First-principles data

crystal  system  theory  remark  lower limit of log10 of the uptake-rate ratio Cu(111)/SiO2 at 150 °C  lower limit of log10 of the uptake-rate ratio Cu(111)/SiO2 at 250 °C  upper limit of log10(R_Cu(111)/R_SiO2) for uptake at 150 °C  upper limit of log10(R_Cu(111)/R_SiO2) for uptake at 250 °C
bare Cu(111) surface relative to amorphous SiO2 with 4.1 OH nm⁻²  initial uptake of tetraisopropoxohafnium after the inhibitor butanethiol (100 Pa; a full layer wherever it stays), precursor partial pressure 10 Pa  transition-state theory on optB88-vdW//r²SCAN+rVV10 (no better than guessing on published processes)  r2SCAN+rVV10 missed its lab check on sticking probabilities; first steps on ideal surfaces, not a film's selectivity; one patch of a glass that a learned potential made; the limits are for a further step that takes 1 s or no time; the slab has a lower form; this approach missed its lab check on selectivity; uptake on Cu(111) is rough  -36.9  -31.4  -25.7  -22.3